DFT results

(010) Ti₂WCu₄Al surface (space group P2₁/m), d_slab = 8.4 Å by r2SCAN => nearest-neighbor distance averaged over all atoms 2.501 angstrom, film thickness measured between the outermost atomic centers 6.652 angstrom, min. internuclear distance 2.431 angstrom
Sc2ZrZn (space group P4/mmm), (110) surface, 4.5 Å film by r2SCAN => nearest-neighbor distance averaged over all atoms 2.792 angstrom, film thickness measured between the outermost atomic centers 2.223 angstrom, min. internuclear distance 2.740 angstrom